Calculated properties

| compound | space group | system | theory | remark | ρ(300 K) [micro-ohm cm] |
|---|---|---|---|---|---|
| Pt3Zn5 | Cmmm | - | DFT-PBEsol | - | 9.7 |
| Au2In3Sn | P-4m2 | - | DFT-r2SCAN | - | 12.9 |
| ZrPd2Zn | P6_3/mmc | - | DFT-r2SCAN | - | 21.5 |
| Co2AlGa2 | P-3m1 | - | DFT-r2SCAN | - | 18.0 |
| LaAuCuGa | R3m | constrained to the LaNiCuGa lattice | DFT-r2SCAN | - | 48.9 |
| IrRhZnAl | F-43m | - | DFT-r2SCAN | - | 2.8 |
| ZrTa2Ga4 | I4/mmm | - | DFT-PBEsol | - | 36.2 |
| Mg2Pd3Sn2 | R3m | - | DFT-r2SCAN | - | 12.6 |
| TaNb2HfN4 | Pmm2 | - | DFT-PBEsol | - | 26.3 |
| AgPdP | F-43m | - | DFT-PBEsol | - | 17.3 |
| ZrTi3N4 | Pmmm | - | DFT-r2SCAN | - | 25.2 |
| MoCoP | P-62m | - | DFT-r2SCAN | doubtful | 72.2 |
| TaNi2Si2 | I4/mmm | - | DFT-r2SCAN | - | 25.5 |
| MgSc2Ga | Fm-3m | - | DFT-PBEsol | - | 28.4 |
| TiTa3N4 | P-6m2 | - | DFT-r2SCAN | - | 57.1 |
| BaMgAu2Zn2 | P-3m1 | - | DFT-r2SCAN | - | 18.9 |
| Pd7Zn | Fm-3m | on the lattice of Au7Zn | DFT-PBEsol | - | 19.3 |
| Ta4ZrVN6 | P-6 | - | DFT-PBEsol | - | 20.6 |
| Sc2HfAlC | P4/mmm | - | DFT-PBEsol | - | 23.9 |
| Y2HfP3 | I4/mmm | - | DFT-r2SCAN | - | 22.7 |
| LaAuAlSi2 | I4mm | - | DFT-PBEsol | - | 24.0 |
| CaYSb | P4/nmm | - | DFT-r2SCAN | doubtful | 77.6 |
| SrCu2Al | P6_3/mmc | - | DFT-r2SCAN | - | 10.4 |
| HfZr3C4 | Pm-3m | on the lattice of HfNb3C4 | DFT-PBEsol | - | 9.5 |
| CuAl5 | Pmmm | constrained to the AgAl5 lattice | DFT-r2SCAN | - | 6.1 |
| Ti3Rh | Cmcm | - | DFT-PBEsol | - | 41.8 |
| Zr6CB5 | P4/mmm | constrained to the Zr6CN5 lattice | DFT-r2SCAN | - | 8.2 |
| Sc2TiN | Immm | on the lattice of Sc2ZrN | DFT-r2SCAN | - | 52.4 |
| HfZn2Sb | I-4m2 | - | DFT-PBEsol | - | 21.1 |
| Ti2RuPtGa2 | P-6m2 | - | DFT-r2SCAN | - | 32.3 |
| TiPd6In | P4/mmm | - | DFT-PBEsol | - | 17.4 |
| V3Mo2 | I4/mmm | on the lattice of Ti3Mo2 | DFT-PBEsol | - | 18.6 |